Computed values

Compound  Symmetry  Case  Method  Result
PdIn  Pm-3m  +0.8% uniaxial strain along [110]  LDA  electronic density of states near the Fermi level (within about 0.2 eV) 0.346 states/eV per atom; Fermi-surface average of vF 10.04 10⁵ m/s; E(ε) − E(0) 0.201 meV per atom; longitudinal stress in uniaxial tension (+) or compression (−) 0.711 GPa
CdZnSn₂O₆  R3, no. 146  at the lattice parameters of CoZnSn₂O₆  HSE06  nearest-neighbor distance averaged over all atoms 2.022 Å; mean bond length between the Cd site and its 6 nearest neighbours 2.284 Å
CaAgPtGe2  I-4m2  -  PBEsol  intrinsic resistivity at 300 K 29.7 μΩ-cm
Ca₂Rh₃In  R3̄m, no. 166  -  rVV10  volume 19.9 Å³ per atom